Calculated properties

Formula & Symmetry & System & Method & Remark & m_e* [m₀] \\
\hline
TiBr₂I₂ & Cmmm & +1.8% shear strain between [001] and [100] & r²SCAN+D3(BJ) & doubtful & 0.59 \\